Calculated properties

When cubic perovskite BaMoO3 (space group Pm-3m, no. 221) is calculated with HSE06, the calculated band gap is 0.0 eV.
We ran PET-OMat-S (machine-learned potential) on Fe2Pt3Ni3 intermetallic (space group P-4m2, no. 115) and found that its Voigt–Reuss–Hill shear modulus is 93.24 GPa, its Young's modulus (Voigt–Reuss–Hill average) is 220.2 GPa, its C11 is 188.5 GPa, its C12 is 80.95 GPa, its C13 is 72.05 GPa and its C33 is 206.8 GPa.